When Ag on Zr's site in monoclinic ZrO2 in P21/c (charge -2, spin 1/2, about C1 symmetry, nucleus: Zr with 7 O at 1.99 to 2.28 Å, 3.71 Å from the atom with the most spin) is calculated with DD-PBE0 on HSE06 geometries (remark: hardly checked against measurements for such a metal; the isotropic part lacks core polarization), the Zr-91 spin-dipolar hyperfine constant A<sub>dip</sub> (A∥ = A<sub>iso</sub> + 2A_dip) is -1.31 MHz.